Computed values

When Ta4Au [#69] (-2% biaxial strain in the (010) plane) is calculated with r2SCAN meta-GGA, the first-shell Ta bond distance (max.) is 3.363 angstrom and the strain perpendicular to the (010) plane is 2.119 %.

We ran r2SCAN meta-GGA on TaPd5 [#65] (+1.6% biaxial strain in the (010) plane) and found that its first-shell Ta bond distance (max.) is 2.843 angstrom and its strain perpendicular to the (010) plane is -1.885 %.

When ZrTiTa4Mo6 [C2/m] (at 7.5 GPa) is calculated with r2SCAN meta-GGA, the first-shell Ta bond distance (max.) is 2.774 angstrom and the ΔV/V is -3.300 %.

We ran r2SCAN meta-GGA on M'-YTaO4 [#13] (-0.5% biaxial strain in the (010) plane) and found that its first-shell Ta bond distance (max.) is 2.206 angstrom and its strain perpendicular to the (010) plane is 0.482 %.

We ran r2SCAN meta-GGA on TaNbP2 [#25] (+0.75% biaxial strain in the (010) plane) and found that its first-shell Ta bond distance (max.) is 2.546 angstrom and its strain perpendicular to the (010) plane is -0.590 %.

When M-type LuTaO4 (-0.5% uniaxial strain along [001]) is calculated with r2SCAN meta-GGA, the first-shell Ta bond distance (max.) is 1.940 angstrom and the mean ε_trans is 0.153 %.

When TaAu [Cmme] (at 20 GPa) is calculated with r2SCAN meta-GGA, the first-shell Ta bond distance (max.) is 2.993 angstrom and the ΔV/V is -8.262 %.

We ran r2SCAN meta-GGA on GaTaO4 [#65] (+2% uniaxial strain along [100]) and found that its first-shell Ta bond distance (max.) is 2.000 angstrom and its mean ε_trans is -0.218 %.

We ran r2SCAN meta-GGA on TaNbAs4 [Cm] (+1.5% uniaxial strain along [001]) and found that its first-shell Ta bond distance (max.) is 3.409 angstrom and its mean ε_trans is -0.298 %.

We ran r2SCAN meta-GGA on TaNbW2Mo8 [#2] (+2.4% biaxial strain in the (100) plane) and found that its first-shell Ta bond distance (max.) is 2.844 angstrom and its strain perpendicular to the (100) plane is -2.135 %.

When TaPt5 [Cmmm] is calculated with r2SCAN meta-GGA, the first-shell Ta bond distance (max.) is 2.808 angstrom.

When γ-TaNO (-0.8% biaxial strain in the (001) plane) is calculated with r2SCAN meta-GGA, the first-shell Ta bond distance (max.) is 2.312 angstrom and the strain perpendicular to the (001) plane is 0.493 %.